| formula | case | functional | remark | forming Si–C bond length [angstrom] | Mayer bond order of the incipient Si···C bond |
|---|---|---|---|---|---|
| transition state of the gas-phase reaction Hf(N(CH3)2)3Cp + Si(NH2)4 → Hf(N(CH3)2)3(NH2) + Si(NH2)3(cyclo[CHCHCHCHCH]) | singlet path; second reactant: a molecular model of an amino group; surface modeled: silicon nitride | ωB97X-D3(BJ) | another of the model's groups binds in the highest saddle, which may lie too low | 2.11 | 0.71 |